At the LAK on r2SCAN geometries level, an In atom (bonded to 5 O at 2.07 to 2.32 Å) (the lower in coupling of 2 such) in amorphous indium gallium oxide with an atomic In:Ga ratio of 3:1 (undefected host, quenched structure no. 4) (remark: such values missed their lab check, which had only other elements; a learned potential made the glass) shows a quadrupole coupling C_Q of ¹¹⁵In of -205 MHz.
At the r2SCAN level, an In atom (bonded to 6 O; 3.56 Å from the defect) at an O vacancy holding one H (charge +1; as H on metal; the missing O was bonded to 1 In, 1 Ga and 2 Zn; nearest metals Ga at 2.0 Å, Zn at 2.2 Å, Zn at 2.4 Å, In at 3.0 Å and Ga at 3.1 Å) in InGaZnO$_4$ with an amorphous structure (remark: such values missed their lab check, which had only other elements; a learned potential made the glass) shows a quadrupole coupling C_Q of ¹¹⁵In of -104 MHz and a field-gradient asymmetry η of 0.58.
At the r2SCAN level, an In atom (bonded to 6 O; to 5 O without the defect; 2.95 Å from the defect) at interstitial H (charge +1; as a hydroxyl; nearest metals Zn at 2.4 Å, In at 2.5 Å, Ga at 2.6 Å, Ga at 2.9 Å and In at 2.9 Å) in amorphous indium gallium zinc oxide with an atomic ratio of In:Ga:Zn = 3:1:2 (remark: such values missed their lab check, which had only other elements; a learned potential made the glass; includes a lasting rearrangement of the glass) shows a quadrupole coupling C_Q of ¹¹⁵In of -343 MHz and a field-gradient asymmetry η of 0.21.
At the r2SCAN level, an In atom (with a share of the trapped electrons; neighbours O at 2.08, 2.19, 2.29, 2.49 and 2.51 Å; nearest metal Ga at 2.62 Å; 2.97 Å from the defect) at interstitial H (charge -1; as a hydroxyl; nearest metals In at 2.8 Å, In at 2.8 Å, In at 2.9 Å, In at 3.0 Å and In at 3.1 Å) in amorphous indium gallium zinc oxide with an atomic ratio of In:Ga:Zn = 2:1:1 (remark: such values missed their lab check, which had only other elements; a learned potential made the glass; it may ionize in a larger cell; metals trap two of the electrons, and in HSE06 such forms are almost never as stable as charge +1; includes a lasting rearrangement of the glass) shows a quadrupole coupling C_Q of ¹¹⁵In of -380 MHz and a field-gradient asymmetry η of 0.22.
According to HSE06 on r2SCAN geometries, an In atom (bonded to 6 O at 2.09 to 2.54 Å) in amorphous In2O3 (defect-free, quenched sample 2) (remark: such values missed their lab check, which had only other elements; a learned potential made the glass) has a quadrupole coupling C_Q of ¹¹⁵In of 196 MHz.
According to r2SCAN with semicore states, an In atom (bonded to 5 O at 2.10 to 2.19 Å) in amorphous indium gallium zinc oxide with an atomic ratio of In:Ga:Zn = 10:1:1 (undefected host, quenched structure no. 1) (remark: such values missed their lab check, which had only other elements; a learned potential made the glass) has a quadrupole coupling C_Q of ¹¹⁵In of 204 MHz.
At the r2SCAN level, an In atom (bonded to 5 O; to 6 O without the defect; 3.09 Å from the defect) at an O vacancy holding two H (charge 0; as two H on metals; the missing O was bonded to 2 In and 2 Ga; nearest metals Ga at 1.7 Å, Ga at 2.2 Å, In at 2.4 Å, In at 2.4 Å and Zn at 3.6 Å) in amorphous indium gallium zinc oxide with an atomic ratio of In:Ga:Zn = 4:2:3 (remark: such values missed their lab check, which had only other elements; a learned potential made the glass) shows a quadrupole coupling C_Q of ¹¹⁵In of -184 MHz and a field-gradient asymmetry η of 0.62.
According to r2SCAN, an In atom (bonded to 5 O; 3.81 Å from the defect) at an O vacancy (charge 0; the missing O was bonded to 1 In, 1 Ga and 1 Zn; nearest metals Ga at 1.4 Å, In at 1.8 Å, Zn at 2.4 Å, Zn at 3.2 Å and Zn at 3.3 Å) in amorphous indium gallium zinc oxide with an atomic ratio of In:Ga:Zn = 1:1:2 (remark: such values missed their lab check, which had only other elements; a learned potential made the glass) has a quadrupole coupling C_Q of ¹¹⁵In of 210 MHz and a field-gradient asymmetry η of 0.52.
At the r2SCAN level, an In atom (bonded to 6 O; 3.05 Å from the defect) at interstitial H (charge -1; as H on metal; nearest metals Zn at 1.7 Å, In at 2.0 Å, In at 3.0 Å, Zn at 3.1 Å and In at 3.5 Å) in amorphous indium gallium zinc oxide with an atomic ratio of In:Ga:Zn = 5:1:3 (remark: such values missed their lab check, which had only other elements; a learned potential made the glass; usually not the lowest form at this charge) shows a quadrupole coupling C_Q of ¹¹⁵In of 69 MHz and a field-gradient asymmetry η of 0.51.
According to r2SCAN, an In atom (bonded to 6 O; 3.80 Å from the defect) at an O vacancy (charge +2; the missing O was bonded to 1 In and 3 Zn; nearest metals Zn at 2.0 Å, Zn at 2.2 Å, Zn at 2.5 Å, In at 2.6 Å and Zn at 3.4 Å) in amorphous In-Zn oxide (In:Zn = 1:1) (remark: such values missed their lab check, which had only other elements; a learned potential made the glass) has a quadrupole coupling C_Q of ¹¹⁵In of -137 MHz and a field-gradient asymmetry η of 0.10.
According to r2SCAN, an In atom (bonded to 6 O at 2.13 to 2.45 Å) in amorphous indium gallium oxide with an atomic In:Ga ratio of 1:1 (undefected host, quenched structure no. 1) (remark: such values missed their lab check, which had only other elements; a learned potential made the glass) has a quadrupole coupling C_Q of ¹¹⁵In of 126 MHz and a field-gradient asymmetry η of 0.81.
According to LAK on r2SCAN geometries, an In atom (with a share of the trapped electrons; neighbours O at 2.14, 2.18 and 2.31 Å; nearest metal Ga at 2.70 Å; 3.66 Å from the defect) at interstitial H (charge -1; as a hydroxyl; nearest metals In at 2.6 Å, In at 2.8 Å, Ga at 2.9 Å, Ga at 3.0 Å and Ga at 3.4 Å) in amorphous indium gallium oxide with an atomic In:Ga ratio of 1:2 (remark: such values missed their lab check, which had only other elements; a learned potential made the glass; metals trap two of the electrons, and in HSE06 such forms are almost never as stable as charge +1) has a quadrupole coupling C_Q of ¹¹⁵In of -344 MHz and a field-gradient asymmetry η of 0.67.